DFT results

| crystal | symmetry | functional | remark | mean distance from Ba to its 3 nearest neighbours [Å] |
|---|---|---|---|---|
| BaCaNCl | R3m, #160 | GGA-PBE | doubtful | 2.680 |